DFT results

compound & case & method & remark & result \\
\hline
an O vacancy near the interface of orthorhombic Hf0.5Zr0.5O2(100) on amorphous Al2O3 & 0.8 Å into the orthorhombic Hf0.5Zr0.5O2 from interface 1, at a site bonded to 1 Al + 1 Hf + 1 Zr & r2SCAN meta-GGA & one site in one model; the same calculation in HSE06 missed its lab check & transition level above valence band of orthorhombic Hf0.5Zr0.5O2 (+2/+1) 3.65 eV; transition level above valence band of orthorhombic Hf0.5Zr0.5O2 (+1/0) 3.90 eV \\
V_O + H near the interface of o-Hf₀.₅Zr₀.₅O₂(100) on amorphous SiO₂ & 3.0 Å into the orthorhombic Hf0.5Zr0.5O2 from interface 1 & r2SCAN meta-GGA & one site in one model; a metastable level in HSE06; the passivant doesn't stay bonded at the defect; a nearby site is lower; a lower state of another sort isn't counted; its depth differs with its charge; the same calculation in HSE06 missed its lab check & transition level above valence band of orthorhombic Hf0.5Zr0.5O2 (+3/+2) 3.65 eV \\